Computed values

When the Zn<sub>0.3125</sub>Mg<sub>0.6875</sub>S<sub>0.625</sub>Se<sub>0.375</sub>/GaAs<sub>0.25</sub>P<sub>0.625</sub>Sb<sub>0.125</sub> heterojunction, coherently strained to (110)-oriented Ge is calculated with HSE06 with spin–orbit coupling (remark: this method failed a lab check: barrier for electrons), the conduction band offset (GaAs<sub>0.25</sub>P<sub>0.625</sub>Sb<sub>0.125</sub> relative to Zn<sub>0.3125</sub>Mg<sub>0.6875</sub>S<sub>0.625</sub>Se<sub>0.375</sub>) is -0.094 eV. We ran r2SCAN on the interface between largely disordered ScTa and a-HfO<sub>2</sub> (remark: a learned potential made the glass; this method failed its lab check) and found that its metal gate effective work function is 3.533 eV.